Simulation summary

crystal & space group & case & functional & true tensile stress (at 1% tensile strain) [GPa] & true tensile stress (at 2.5% tensile strain) [GPa] & true tensile stress (at 5% tensile strain) [GPa] & true tensile stress (at 7.5% tensile strain) [GPa] & true tensile stress (at 10% tensile strain) [GPa] & true tensile stress (at 12.5% tensile strain) [GPa] \\
\hline
cadmium(II) sulfide & F-43m, no. 216 & under [100] uniaxial tensile stress & DFT (r2SCAN) & 0.28 & 0.72 & 1.58 & 2.58 & 3.71 & 4.97 \\